Computed values

Within r2SCAN, P21/c Hf0.5Zr0.5O2 with 12.5% of the cations replaced by Ga and 12.5% by Ta (unstressed, disorder represented by a single Hf12Zr12Ga4Ta4O64 quasirandom cell) (remark: not checked against measurements) is found to have an orientationally averaged ε_∞ of 4.75. tetragonal (P42/nmc) Hf0.5Zr0.5O2 with Ba on 6.25% of the cation sites and compensating vacancies on 3.12% of the O sites (clamped to the polar phase's (001) plane at +2% biaxial strain, in its own lowest orientation, one quasi-random Hf15Zr15Ba2O62 cell) was studied in r2SCAN+rVV10 (remark: not checked against measurements; the tetragonal cell is distorted, and is tetragonal only on average), where its orientationally averaged ε_∞ equals 4.77. Within PBEsol, Y–Ge co-doped polar o-phase Hf0.5Zr0.5O2 (Pca2_1) with Y on 6.25% and Ge on 3.12% of cation sites, compensated by vacancies on 1.56% of O sites (unstressed, disorder represented by a single Zr15Hf14Y2GeO63 quasirandom cell) (remark: not checked against measurements) is found to have an orientationally averaged ε_∞ of 5.23. Within r2SCAN, tetragonal Hf0.5Zr0.5O2 (P42/nmc) (in-plane cell vectors of the polar phase's (001) plane scaled by +1% biaxial strain, own orientation of lowest energy, one special quasi-random Hf16Zr16O64 cell) (remark: not checked against measurements) is found to have an orientationally averaged ε_∞ of 4.87. P42/nmc HfO2 containing 12.5 cation% Y, 6.25 cation% Ti and compensating vacancies on 3.12% of O sites (unstressed, disorder represented by a single Hf26Y4Ti2O62 quasirandom cell) was studied in LDA (remark: not checked against measurements; the tetragonal cell is distorted, and is tetragonal only on average), where its orientationally averaged ε_∞ equals 5.16. tetragonal HfO2 (P42/nmc) (epitaxially strained to the (101) plane of the polar phase at -2% biaxial strain, in its own lowest-energy orientation) was studied in r2SCAN (remark: not checked against measurements), where its orientationally averaged ε_∞ equals 4.73. Within r2SCAN, V,N-codoped t-HfO2 (P42/nmc) with 6.25% V on the cation sublattice and 3.12% N on the anion sublattice (unstressed, disorder represented by a single Hf30V2O62N2 quasirandom cell) (remark: not checked against measurements; the tetragonal cell is distorted, and is tetragonal only on average) is found to have an orientationally averaged ε_∞ of 4.93. Within r2SCAN+rVV10, polar orthorhombic (Pca21) Hf0.5Zr0.5O2 with V on 12.5% of the cation sites and compensating vacancies on 3.12% of the cation sites (stress-free, one quasi-random Zr14Hf13V4O64 cell) (remark: not checked against measurements) is found to have an orientationally averaged ε_∞ of 5.15. Within LDA, Y/Ta co-doped tetragonal ZrO2 (P42/nmc) with 6.25% Y and 6.25% Ta on the cation sites (unstressed, disorder represented by a single Zr28Y2Ta2O64 quasirandom cell) (remark: not checked against measurements) is found to have an orientationally averaged ε_∞ of 5.56. Within r2SCAN+rVV10, monoclinic (P21/c) HfO2 with N on 3.12% of the anion sites and F on 3.12% of the anion sites (Hf32O60N2F2 periodic cell, no epitaxial constraint, relaxed lattice) (remark: not checked against measurements) is found to have an orientationally averaged ε_∞ of 4.60. monoclinic (P21/c) HfO2 with Nb on 3.12% of the cation sites and N on 1.56% of the anion sites (stress-free, one quasi-random Hf31NbO63N cell) was studied in PBEsol (remark: not checked against measurements), where its orientationally averaged ε_∞ equals 5.07. polar orthorhombic (Pca21) ZrO2 with Fe on 12.5% of the cation sites and compensating vacancies on 3.12% of the O sites (stress-free, one quasi-random Zr28Fe4O62 cell) was studied in LDA (remark: not checked against measurements; the gap is narrow, which makes responses unsure), where its orientationally averaged ε_∞ equals 5.80.